We ran HSE06 hybrid DFT on the point defect Ta_i in 4H-carborundum (P63mc) (at the energy minimum of the migration path) (remark: a rival form or path lies close; the supercell may bias an open shell's anisotropy; not checked against measurements) and found that its lowest principal elastic dipole moment at charge 0 (positive sign: defect expands the lattice) is 23.4 eV, its middle principal value of the elastic dipole tensor P_ij at q = 0 (positive = expands the crystal) is 27.9 eV and its largest eigenvalue of the defect force-dipole tensor at charge 0 (positive when the defect expands the lattice) is 30.2 eV.
We ran transition-state theory on PBE0-D3(BJ) on the gas-phase reaction Al(OMe)3 → AlH(OMe)2 + HCHO (remark: not checked against measurements; the saddle lies below the separated products) and found that its base-10 logarithm of the high-pressure limiting rate constant (in s⁻¹) at 200 °C is -8.2, its base-10 logarithm of the high-pressure limiting rate constant (in s⁻¹) at 300 °C is -4.4 and its base-10 logarithm of the high-pressure limiting rate constant (in s⁻¹) at 400 °C is -1.7.
We ran a collision-limit estimate on r²SCAN-D4//PBE0-D3(BJ) on the gas-phase reaction Al2Cl6 → 2 AlCl3 (remark: not checked against measurements) and found that its log10 of an upper bound on the high-pressure rate constant in s⁻¹ at 200 °C is 4.1, its log10 of an upper bound on the high-pressure rate constant in s⁻¹ at 300 °C is 6.6 and its log10 of an upper bound on the high-pressure rate constant in s⁻¹ at 400 °C is 8.4.
We ran transition-state theory on rev-vdW-DF2//r²SCAN+rVV10 on the reaction O-H* + Ti(NMe2)4 → O-Ti(NMe2)3* + HNMe2 (Ti(NMe2)4 = tetrakis(dimethylamido)titanium) on non-crystalline SiO2 with 4.1 surface OH groups per square nanometer (A = 1.45 nm², P = 10 Pa) (remark: this method missed its lab check on sticking probabilities; a higher saddle may lie on the way; an unconfirmed saddle; one patch of a glass that a learned potential made; the saddle may be that of another motion; the slab has a lower form; with estimated vibrations) and found that its log10 of net reaction events per site per second at 150 °C, disregarding competing reactions is 4.2, its log10 of net reaction events per site per second at 250 °C, disregarding competing reactions is 3.8, its log10 of net reaction events per site per second at 350 °C, disregarding competing reactions is 2.3 and its log10 of net reaction events per site per second at 450 °C, disregarding competing reactions is 1.1.